Computed values

Er₄PdTe₃ (Cmmm, orthorhombic)
functional: r2SCAN+rVV10
bulk modulus K: 64 GPa

Ba3Sc2O6 (I4/mmm)
functional: r2SCAN+rVV10
bulk modulus K: 106 GPa